Simulation summary

Q: What does r²SCAN give for an In atom (bonded to 6 O at 2.06 to 2.40 Å) in non-crystalline In–Ga–Zn oxide with [In]:[Ga]:[Zn] = 3:2:1 (defect-free, quenched sample 3) (remark: such values missed their lab check, which had only other elements; a learned potential made the glass)?
A: The quadrupole coupling C_Q of ¹¹⁵In is -204 MHz and the field-gradient asymmetry η is 0.19.

Task: estimate the HSE06 on r²SCAN geometries result for an In atom (bonded to 5 O; 3.45 Å from the defect) at an O vacancy (charge 0; the missing O was bonded to 2 In and 2 Ga; nearest metals In at 1.8 Å, Ga at 2.1 Å, Ga at 2.1 Å, In at 2.6 Å and Ga at 3.3 Å) in amorphous oxide of In and Ga in the atomic ratio 1:2 (remark: such values missed their lab check, which had only other elements; a learned potential made the glass).
Answer: quadrupole coupling C_Q of ¹¹⁵In 242 MHz

Q: What does r²SCAN give for an In atom (bonded to 5 O at 2.09 to 2.24 Å) in non-crystalline In–Ga–Zn oxide with [In]:[Ga]:[Zn] = 10:1:1 (defect-free, quenched sample 6) (remark: such values missed their lab check, which had only other elements; a learned potential made the glass)?
A: The quadrupole coupling C_Q of ¹¹⁵In is 339 MHz and the field-gradient asymmetry η is 0.47.

Task: estimate the HSE06 on r²SCAN geometries result for an In atom (bonded to 5 O; 2.98 Å from the defect) at interstitial H (charge -1; as a hydroxyl; nearest metals In at 2.4 Å, In at 2.7 Å, In at 2.7 Å, In at 3.0 Å and Ga at 3.2 Å) in non-crystalline In–Ga–Zn oxide with [In]:[Ga]:[Zn] = 3:1:1 (remark: such values missed their lab check, which had only other elements; a learned potential made the glass; the structure isn't a minimum in HSE06; it may ionize in a larger cell; metals trap two of the electrons, and in HSE06 such forms are almost never as stable as charge +1).
Answer: quadrupole coupling C_Q of ¹¹⁵In 221 MHz

Task: estimate the r²SCAN result for an In atom (bonded to 5 O; 2.40 Å from the defect) at an O vacancy with one H 3.2 Å away (charge -1; as H on metal; the missing O was bonded to 4 In; the metals nearest to the vacant site are In at 1.8 Å, In at 1.8 Å, In at 2.4 Å, In at 3.8 Å and In at 3.8 Å) in amorphous oxide of In and Ga in the atomic ratio 3:1 (remark: such values missed their lab check, which had only other elements; a learned potential made the glass; metals trap two of the electrons, and in HSE06 such forms are almost never as stable as charge +1; the sign means little, as η is near 1).
Answer: quadrupole coupling C_Q of ¹¹⁵In 235 MHz and field-gradient asymmetry η 0.93

Task: estimate the r²SCAN result for an In atom (neighbours O at 2.07, 2.11, 2.11, 2.18 and 2.31 Å; nearest metal In at 3.27 Å; 2.18 Å from the defect) at an O vacancy (charge +2; the missing O was bonded to 3 In and 1 Zn; nearest metals In at 2.2 Å, In at 2.4 Å, In at 2.4 Å, Zn at 2.9 Å and Ga at 3.5 Å) in non-crystalline In–Ga–Zn oxide with [In]:[Ga]:[Zn] = 2:1:1 (remark: such values missed their lab check, which had only other elements; a learned potential made the glass; includes a lasting rearrangement of the glass).
Answer: quadrupole coupling C_Q of ¹¹⁵In -271 MHz and field-gradient asymmetry η 0.75

Task: estimate the LAK on r²SCAN geometries result for an In atom (bonded to 5 O; to 6 O without the defect; 2.00 Å from the defect) at an O vacancy (charge 0; the missing O was bonded to 4 In; nearest metals In at 2.0 Å, In at 2.0 Å, In at 2.5 Å, In at 2.6 Å and In at 3.3 Å) in amorphous oxide of In and Zn in the atomic ratio 2:1 (remark: such values missed their lab check, which had only other elements; a learned potential made the glass; it may ionize in a larger cell; includes a lasting rearrangement of the glass).
Answer: quadrupole coupling C_Q of ¹¹⁵In 130 MHz

Q: What does HSE06 on r²SCAN geometries give for an In atom (bonded to 5 O; 2.83 Å from the defect) at interstitial H (charge +1; as a hydroxyl; nearest metals In at 2.6 Å, In at 2.6 Å, In at 2.7 Å, In at 2.7 Å and In at 2.8 Å) in non-crystalline In–Ga–Zn oxide with [In]:[Ga]:[Zn] = 5:1:3 (remark: such values missed their lab check, which had only other elements; a learned potential made the glass; the sign means little, as η is near 1)?
A: The quadrupole coupling C_Q of ¹¹⁵In is -226 MHz.

Q: What does HSE06 on r²SCAN geometries give for an In atom (bonded to 6 O at 2.09 to 2.40 Å) in amorphous oxide of In and Ga in the atomic ratio 2:1 (defect-free, quenched sample 6) (remark: such values missed their lab check, which had only other elements; a learned potential made the glass; the sign means little, as η is near 1)?
A: The quadrupole coupling C_Q of ¹¹⁵In is 129 MHz.

Q: What does LAK on r²SCAN geometries give for an In atom (bonded to 5 O; to 4 O without the defect; 3.17 Å from the defect) at interstitial H (charge -1; as H on metal; nearest metals Ga at 1.7 Å, Zn at 1.8 Å, Ga at 2.7 Å, Ga at 3.1 Å and In at 3.2 Å) in non-crystalline In–Ga–Zn oxide with [In]:[Ga]:[Zn] = 2:3:1 (remark: such values missed their lab check, which had only other elements; a learned potential made the glass; usually not the lowest form at this charge)?
A: The quadrupole coupling C_Q of ¹¹⁵In is -334 MHz.

Q: What does LAK on r²SCAN geometries give for an In atom (bonded to 4 O; to 5 O without the defect; 2.48 Å from the defect) at an O vacancy holding two H (charge +2; as one H on metal and a hydroxyl; the missing O was bonded to 4 In; nearest metals In at 2.1 Å, In at 2.3 Å, In at 2.5 Å, In at 2.6 Å and Ga at 3.3 Å) in non-crystalline In–Ga–Zn oxide with [In]:[Ga]:[Zn] = 4:1:1 (remark: such values missed their lab check, which had only other elements; a learned potential made the glass)?
A: The quadrupole coupling C_Q of ¹¹⁵In is -271 MHz.

Task: estimate the LAK on r²SCAN geometries result for an In atom (bonded to 6 O; 3.64 Å from the defect) at an O vacancy with one H 3.4 Å away (charge -1; as H on metal; the missing O was bonded to 3 In and 1 Ga; the metals nearest to the vacant site are In at 1.5 Å, In at 2.0 Å, Ga at 2.2 Å, In at 3.3 Å and Ga at 3.6 Å) in amorphous oxide of In and Ga in the atomic ratio 1:1 (remark: such values missed their lab check, which had only other elements; a learned potential made the glass; metals trap two of the electrons, and in HSE06 such forms are almost never as stable as charge +1).
Answer: quadrupole coupling C_Q of ¹¹⁵In -70 MHz

Task: estimate the HSE06 on r²SCAN geometries result for an In atom (bonded to 6 O; 3.66 Å from the defect) at interstitial H (charge -1; as H on metal; nearest metals Zn at 1.7 Å, Zn at 1.8 Å, Zn at 2.8 Å, Zn at 3.0 Å and In at 3.0 Å) in non-crystalline In–Ga–Zn oxide with [In]:[Ga]:[Zn] = 1:1:2 (remark: such values missed their lab check, which had only other elements; a learned potential made the glass; usually not the lowest form at this charge).
Answer: quadrupole coupling C_Q of ¹¹⁵In -273 MHz

Q: What does LAK on r²SCAN geometries give for an In atom (bonded to 6 O; 3.68 Å from the defect) at interstitial H (charge -1; as a hydroxyl; nearest metals In at 2.7 Å, Zn at 2.7 Å, Ga at 2.8 Å, Zn at 2.8 Å and Zn at 3.3 Å) in non-crystalline In–Ga–Zn oxide with [In]:[Ga]:[Zn] = 5:1:6 (remark: such values missed their lab check, which had only other elements; a learned potential made the glass; it may ionize in a larger cell; metals trap two of the electrons, and in HSE06 such forms are almost never as stable as charge +1; the sign means little, as η is near 1)?
A: The quadrupole coupling C_Q of ¹¹⁵In is -162 MHz.

Task: estimate the LAK on r²SCAN geometries result for an In atom (bonded to 6 O; to 5 O without the defect; 2.77 Å from the defect) at interstitial H (charge -1; as a hydroxyl; nearest metals In at 2.5 Å, In at 2.6 Å, In at 2.6 Å, In at 2.8 Å and In at 2.9 Å) in amorphous In-Zn oxide (In:Zn = 5:1) (remark: such values missed their lab check, which had only other elements; a learned potential made the glass; it may ionize in a larger cell; metals trap two of the electrons, and in HSE06 such forms are almost never as stable as charge +1; the sign means little, as η is near 1).
Answer: quadrupole coupling C_Q of ¹¹⁵In 334 MHz

Q: What does LAK on r²SCAN geometries give for an In atom (bonded to 6 O; 2.64 Å from the defect) at interstitial H (charge +1; as a hydroxyl; nearest metals In at 2.5 Å, Ga at 2.5 Å, In at 2.6 Å, In at 2.7 Å and Zn at 2.8 Å) in non-crystalline In–Ga–Zn oxide with [In]:[Ga]:[Zn] = 3:1:2 (remark: such values missed their lab check, which had only other elements; a learned potential made the glass)?
A: The quadrupole coupling C_Q of ¹¹⁵In is -297 MHz.